{"formula": "solid Ru(C11H17)(C7H5F6) (C11H17 has SMILES CCc1c(C)c(C)[c-](C)c1C, C7H5F6 has SMILES C=C(C=C([CH2-])C(F)(F)F)C(F)(F)F)", "case": "molecular crystal, space group P21, 2 formula units per primitive cell", "xc": "rev-vdW-DF2", "remark": "this method missed its lab check on differences between like compounds; melting and decomposition are ignored; this method overstates metal-organics' vapor pressures, on average over tenfold; this functional's sublimation energies depend on the pseudopotentials", "log10 of the vapor pressure in Pa (25 °C)": -2.9, "log10 of the vapor pressure in Pa (75 °C)": -0.2, "log10 of the vapor pressure in Pa (125 °C)": 1.8, "log10 of the vapor pressure in Pa (175 °C)": 3.3, "sublimation temperature at a vapor pressure of 1 Torr [K]": 409}
{"formula": "cubic boron nitride", "case": "magnesium replacing boron, M_tot = 1 μ_B at q = 0, M_tot = 0 μ_B at q = -1", "xc": "DD-r2SCAN + one-dimensional multiphonon theory with HSE06 coupling", "remark": "from an extrapolated curve; near or past the s-wave limit, so it only shows fast capture; such values missed their lab check badly, and real capture can be far faster", "direct multiphonon capture cross-section at 300 K (hole capture at charge -1) [cm²]": 1.5e-13}